Calculated properties

Formula, Space group, Case, Method, Remark, Result
VScSi2, Pmn21, "neutral antisite vanadium on the Si sublattice (next to 4 Sc, 2 Si and 3 V), cell size N_atoms = 32", rev-vdW-DF2, doubtful, net spin moment of the cell 0.003 μB; largest spin moment on one atom 0.002 μB
MnBr2, -, "Li at the Mn position in a sheet, doped with 14.3% lithium", DFT (PBE), -, net spin moment of the cell 29 μB; largest spin moment on one atom 4.291 μB
Al2GaN3, Cm, "Zn at the Ga position (site 2 of 2), 1 out of 6", DFT (r2SCAN), doubtful, net spin moment of the cell 1 μB; largest spin moment on one atom 0.161 μB
SiO2, C2, "N at the O position (site 5 of 5), doped with 4.17% nitrogen", DFT (r2SCAN), -, net spin moment of the cell 1 μB
Tl3AsSe2S, Cm, "neutral As vacancy, 28-atom cell", DFT (PBEsol), doubtful, net spin moment of the cell 0.005 μB; largest spin moment on one atom 0.000 μB
LaY2N3, P-3m1, "C substituting for N (next to 3 La and 3 Y), 1 in 12", DFT (PBE), -, net spin moment of the cell 0.964 μB; largest spin moment on one atom 0.262 μB
Ti2N2ClBr, Pmm2, "Te at the Br position, 1 out of 4", DFT (r2SCAN), doubtful, net spin moment of the cell 1 μB
SnZn4SiO8, I-4, "neutral Zn vacancy, cell size N_atoms = 28", DFT (PBEsol), -, net spin moment of the cell 2 μB; largest spin moment on one atom 0.256 μB
Zn6SeS2Te3, P31m, "Ga at the Zn position (next to 2 S, 1 Se and 1 Te), 1 out of 18", hybrid DFT (HSE06), doubtful, net spin moment of the cell 1 μB
GaIn3Se2S2, P3m1, "Br at the S position (site 2 of 2), 1 out of 8", revPBE+D3, "doubtful: the moment doesn't fit the electron count, so bands are partly filled on this k-mesh", net spin moment of the cell 0.556 μB; largest spin moment on one atom 0.024 μB
SnZnO3, R32, "Bi at the Sn position, 1 out of 8", DFT (LDA), doubtful, net spin moment of the cell 0.926 μB
Sn3Ge3N8, Pm, "C at the N position (site 1 of 8), doped with 6.25% carbon", DFT (PBEsol), -, net spin moment of the cell 1 μB; largest spin moment on one atom 0.356 μB